First-principles data

r2SCAN on HSE06 geometries predicts that the tin-carbon pair (Sn_{Hf}–C_{O}) in m-HfO2 (charge -1, spin 1/2, on the O site with 4 Hf at a mean 2.20 Å, about C1 symmetry, nucleus: Sn with 5 O at 2.05 to 2.34 Å and 1 C at 2.06 Å, part of the defect, 2.06 Å from the atom with the most spin) (remark: this charge is never the stable one) has a net spin on the atom (in its Voronoi cell) of -0.006 electrons.